formula & space group & system & method & remark & ΔE per interstitial on starting from the DFT-chosen site rather than the original one [eV] \\
\hline
scandium trialuminide & Pm-3m & H atoms dispersed at random in the lattice interstices, 12.0 defects/100 lattice sites, MLIP-chosen starting site & r2SCAN on PBEsol geometries & the interstitials may not be on their most stable site & 0.03 \\